First-principles data

DFT-HSE06 gives Al₅P₄Sb [No. 82] an E_f of -0.62 eV atom⁻¹.

HISS gives a sheet of La2GeI2 [P-3m1] (3 layers) a conduction band minimum below the vacuum level of 4.53 eV.

DFT-r2SCAN predicts that the neutral O vacancy (site 4 of 4) in Lu₂Si₂O₇ (lutetium disilicate) [No. 92] (44-atom cell, μ_i = μ_i(pure element)) has a ΔE_f of 6.11 eV.

v2-sregTM gives the (110) surface of YbPdBi [F-43m] (7.0 Å film) (remark: 4f levels left out) a calculated energy gap of 0.00 eV.

DFT-PBEsol predicts that SnO₂ (stannic oxide) [No. 12] has a compression modulus of 132 GPa. When SnO2 (rutile, P42/mnm) is measured, the bulk modulus is 203 GPa.

DFT-PBEsol predicts that substitutional Si on the Al site in Sc₂VAlO₆ [No. 146] (1 of 4 replaced) has a substitutional energy of 1.41 eV.

OFR2 gives neutral Pt on the Pd site in Sc₄RhPt₂Pd [No. 166] (32-atom cell, μ_i = μ_i(pure element)) (remark: doubtful: it includes the strain energy of another functional's geometry) a ΔE_f of -0.59 eV.

N12 predicts that the neutral N self-interstitial in AlB₃N₄ [No. 215] (32-atom simulation cell) has a total magnetization of the cell of 1 μ_B and a largest local magnetic moment (spin contribution) of 0.306 μ_B.

DFT-PBEsol gives the neutral Cd vacancy (site 3 of 3) in Cd₃Hg₄ZnTe₈ [No. 6] (32-atom cell, μ_i = μ_i(pure element)) a ΔE_f of 1.95 eV.

DFT (LDA) gives LaH₂I [No. 164] a CBM effective mass of 0.87 m_e.

HISS predicts that a (001) slab of perovskite calcium metaplumbate (thickness t = 8.5 Å) has a calculated energy gap of 2.10 eV.

vdW-DF2 predicts that Ca5Cu2In [Fmmm] has a near-Fermi-level density of states (DOS, window half-width ≈ 0.4 eV) of 0.735 states/eV per atom.